Simulation summary

Task: estimate the DFT (PBE) result for the (111) surface of RhAl3 (Pm-3m) (8.9 Å film).
Answer: vacuum work function 4.42 eV

Q: What does DFT (r2SCAN) give for hexagonal AuPt(11-20) surface (P-6m2, No. 187) (12.5 Å film)?
A: The surface energy σ is 1.42 J m⁻².

Experimentally, undoped ZnSe0.5Te0.5 (alloy, F-43m) has a band gap of 2.12 eV.
Task: estimate the HSE06@PBE result for the neutral Se vacancy in tetragonal Zn2SeTe (P-4m2, No. 115) (32-atom cell).
Answer: calculated maximum gap around the Fermi energy 2.301 eV and calculated occupied-unoccupied gap 2.301 eV

Q: What does DFT (PBE) give for monoclinic GaIn3Hg2Se8 (C2, No. 5)?
A: The electron effective mass m* is 0.11 mₑ.

Task: estimate the PET-MAD-S 1.6 (machine-learned potential) result for monoclinic Al7InN4P4 (Cm, No. 8).
Answer: formation energy from the elements -0.81 eV per atom

Task: estimate the DFT (PBEsol) result for the neutral Zr vacancy (next to 1 C and 5 N) in tetragonal Zr3CN2 (I4/mmm, No. 139) (30-atom cell).
Answer: density of states within about 0.4 eV of the Fermi energy 0.226 states/eV per atom

Task: estimate the MACE-MPA-0+D3(BJ) (machine-learned potential) result for zincblende ZnS(110) surface (F-43m, No. 216) (3.9 Å film).
Answer: surface energy σ 0.58 J m⁻²

Q: What does RPBE give for the (10-10) surface of 2H-SiC (P63mc) (10.7 Å film, hydrogen-capped)?
A: The E_vac − E_CBM is 2.09 eV.

Task: estimate the DFT (PBEsol) result for hexagonal MoTaCN(11-20) surface (P-6m2, No. 187) (7.2 Å film).
Answer: density of states within about 0.2 eV of the Fermi energy 0.361 states/eV per atom

Task: estimate the PET-OMat-S (machine-learned potential) result for neutral N at an interstitial site in L12 PdFe3 (Pm-3m, No. 221) (32-atom cell, Pd-rich).
Answer: defect formation enthalpy ΔHf -0.75 eV

Task: estimate the DFT (PBE) result for monoclinic InAlSc6N8 (Cm, No. 8) (remark: doubtful: it includes the strain energy of another functional's geometry).
Answer: enthalpy of mixing ΔH_mix from the C2/m end members Sc3InN4 and Sc3AlN4 -0.015 meV per atom

Task: estimate the MACE-MPA-0 (machine-learned potential) result for orthorhombic NiCoGe2 (Pmc21, No. 26).
Answer: mean atomic volume 13.5 Å³ per atom

Q: What does DFT (PBE) give for orthorhombic K2Se3 (Cmc21, No. 36) (remark: doubtful)?
A: The average high-frequency dielectric constant is 6.681 and the polarization-averaged long-wavelength refractive index is 2.585.

Q: What does DFT (PBEsol) give for orthorhombic CsO3Cl(100) surface (Pmn21, No. 31) (6.6 Å film)?
A: The E_vac − E_VBM is 6.29 eV.

Task: estimate the optB86b-vdW result for monoclinic P2SeS2 (Cm, No. 8) (remark: doubtful: it includes the strain energy of another functional's geometry).
Answer: enthalpy of mixing ΔH_mix from the C2/m end members P2Se3 and P2S3 12.49 meV per atom

Q: What does DFT (PBE) give for H incorporated on the N sublattice in tetragonal Hf2CN (P4/mmm, No. 123) (1 in 8)?
A: The density of states within about 0.4 eV of the Fermi energy is 0.238 states/eV per atom.

Task: estimate the WC result for orthorhombic SrCsBr3(001) surface (Pnma, No. 62) (4.0 Å film).
Answer: E_vac − E_VBM 5.70 eV

Q: What does PET-MAD-S 1.6 (machine-learned potential) give for HfTi3O8 (Amm2)?
A: The mean atomic volume is 11.0 Å³ per atom.

Q: What does DFT (LDA) give for cubic PdRbCsCl6 (F-43m, No. 216)?
A: The transverse wave speed cT in a polycrystalline solid is 1.706 km/s and the ΘD (elastic) is 192.8 K.

Task: estimate the DFT (PBE) result for rhombohedral ZnMgO2(11-20) surface (R3m, No. 160) (6.5 Å film) (remark: doubtful: it includes the strain energy of another functional's geometry).
Answer: surface energy σ 1.18 J m⁻²

Q: What does MEAM (force field) give for MnFeNi2 (I-4m2)?
A: The mean atomic volume is 11.6 Å³ per atom.

Task: estimate the DFT (PBE) result for C1b CoMnSb(110) surface (10.3 Å film).
Answer: density of states within about 0.2 eV of the Fermi energy 0.790 states/eV per atom, spin polarization near EF 55.69 % and largest local magnetic moment (spin contribution) 3.374 μ_B

Task: estimate the PBE+D3(BJ) result for neutral interstitial In in monoclinic GaIn3P3Sb (Pm, No. 6) (32-atom cell, from the pure elements) (remark: doubtful: it includes the strain energy of another functional's geometry).
Answer: defect formation enthalpy ΔHf 2.36 eV

Q: What does WC give for the neutral P vacancy (next to 3 Ga and 1 In) in trigonal GaIn2P2As (P3m1, No. 156) (24-atom cell)?
A: The calculated occupied-unoccupied gap is 0.000 eV.